First-principles data

formula	space group	system	functional	remark	result
S on Mo's site in free-standing monolayer MoS2 (2H) under 4% biaxial tension	-	-	r2SCAN+rVV10	such values missed their lab check	(+1/0) charge transition level above the VBM -0.38 eV; (+1/0) charge transition level below the CBM 1.26 eV; defect level ε(+1/0) with respect to the vacuum level -6.28 eV; (0/-1) charge transition level above the VBM 0.99 eV; (0/-1) charge transition level below the CBM -0.11 eV; defect level ε(0/-1) with respect to the vacuum level -4.91 eV
BN	F-43m	C on N's site next to a vacancy of N, in its lowest form at each charge	r2SCAN	not checked against measurements	(+2/+1) charge transition level above the VBM 0.58 eV; pressure coefficient of the (+2/+1) transition level relative to the valence band maximum -15 meV/GPa; pressure coefficient of the energy separation from the (+2/+1) level up to the CBM 19 meV/GPa
a-InGaZnO (In:Ga:Zn = 1:1:2) with one O atom replaced by N	-	at an O site originally bonded to Ga at 1.80 Å, Ga at 1.88 Å, Zn at 1.96 Å	r2SCAN	a learned potential made the glass; not checked against measurements, and a related check on crystals missed; one site in one model	(+1/-1) charge transition level above the VBM 0.50 eV
2H-aluminum nitride	-	P on the Al site	r2SCAN with HSE06 band edges	the host's gap may be too narrow	(+2/0) charge transition level above the VBM 4.06 eV; (+2/0) charge transition level below the CBM 1.54 eV; (0/-2) charge transition level above the VBM 4.77 eV; (0/-2) charge transition level below the CBM 0.82 eV
beta-gallium oxide	C2/m	Te on the O site, in its lowest form at each charge	HSE06	not checked against measurements	(+2/0) charge transition level above the VBM 2.19 eV; pressure coefficient of the (+2/0) transition level relative to the valence band maximum 15 meV/GPa; pressure coefficient of the energy separation from the (+2/0) level up to the CBM 31 meV/GPa
one N atom replacing one O atom in amorphous In-Ga oxide (In:Ga atomic ratio 3:1)	-	at an O site originally bonded to Ga at 1.85 Å, In at 2.17 Å, In at 2.31 Å, In at 2.32 Å	r2SCAN	a learned potential made the glass; not checked against measurements, and a related check on crystals missed; one site in one model; includes a lasting rearrangement of the glass	(+1/-1) charge transition level above the VBM 0.77 eV
Na substitutional at the In site of freestanding single-layer InSe	-	-	r2SCAN+rVV10+SOC	the same atoms are lower as another defect; such values missed their lab check	(0/-1) charge transition level above the VBM 1.24 eV; (0/-1) charge transition level below the CBM 0.81 eV; defect level ε(0/-1) with respect to the vacuum level -5.00 eV; (+2/0) charge transition level above the VBM -0.23 eV; (+2/0) charge transition level below the CBM 2.28 eV; defect level ε(+2/0) with respect to the vacuum level -6.47 eV
cubic strontium titanate	-	Si on the Ti site	r2SCAN with HSE06 band edges + a polaron self-interaction correction	a charge may not be stable; the host's gap is unsure; the carriers probably lie mostly on the host's atoms	(+1/0) charge transition level above the VBM 0.66 eV; (+1/0) charge transition level below the CBM 2.67 eV
wurtzite gallium nitride	P6_3mc	complex of O on the N site and a vacancy on the N sublattice, in its lowest form at each charge	r2SCAN	not checked against measurements	(+1/0) charge transition level above the VBM 2.00 eV; pressure coefficient of the (+1/0) transition level relative to the valence band maximum -4 meV/GPa; pressure coefficient of the energy separation from the (+1/0) level up to the CBM 40 meV/GPa
Ta on Zr's site beside an adatom of H in free-standing monolayer 1T-ZrS2	-	-	HSE06	such values missed their lab check	(+2/+1) charge transition level above the VBM 1.22 eV; (+2/+1) charge transition level below the CBM 0.83 eV; defect level ε(+2/+1) with respect to the vacuum level -5.89 eV; (+1/0) charge transition level above the VBM 1.46 eV; (+1/0) charge transition level below the CBM 0.59 eV; defect level ε(+1/0) with respect to the vacuum level -5.64 eV
polar orthorhombic hafnium oxide	Pca2_1	complex of a H interstitial and an O self-interstitial, in its lowest form at each charge	DD-r2SCAN	not checked against measurements	(-1/-3) charge transition level above the VBM 4.70 eV; pressure coefficient of the (-1/-3) transition level relative to the valence band maximum 6 meV/GPa; pressure coefficient of the energy separation from the (-1/-3) level up to the CBM 5 meV/GPa
CdI2-type hafnium disulfide	-	Li interstitial	DD-RSH-CAM + a hydrogenic model with r2SCAN's band mass	a lower state may be missing; this method missed its lab check	(+1/0) charge transition level above the VBM 2.02 eV; (+1/0) charge transition level below the CBM 0.02 eV